| Formula | Space group | Functional | Energy of formation [eV/atom] | expt. |
|---|---|---|---|---|
| Bi₆S₁₂U | R-3, No. 148 | r2SCAN+rVV10 | -0.5 | - |
| AlFe₂Zr₂ | Immm, No. 71 | DFT-r2SCAN | -0.2 | - |
| In₃Mg | P4/mmm, No. 123 | DFT-r2SCAN | -0.1 | - |
| Fe₂La₂Ni₁₅ | R-3m, No. 166 | DFT-r2SCAN | -0.1 | - |
| P₄Sc₃Zr | Cmmm, No. 65 | DFT-r2SCAN | -1.7 | - |
| RhS₈Sb₃ | R-3m, No. 166 | r2SCAN+rVV10 | -0.3 | - |
| Sc2HfAl6 | P6/mmm | DFT-r2SCAN | -0.5 | - |
| KHF | C2/m | r2SCAN+rVV10 | -1.9 | - |
| Ag₂C₄N₄S₄Zn | C2/c, No. 15 | DFT-r2SCAN | 0.1 | - |
| Pt₈Si | I4/mmm, No. 139 | DFT-r2SCAN | -0.2 | - |
| Cl₉Cs₃W₂ | P6₃/mmc, No. 194 | r2SCAN+U+rVV10 | -1.7 | Cl9Cs3W2 (phase not stated): formation enthalpy = -2507 kJ/mol (298 K, combustion and solution calorimetry) |
| GaRhSe₃ | Pnma, No. 62 | r2SCAN+rVV10 | -0.6 | - |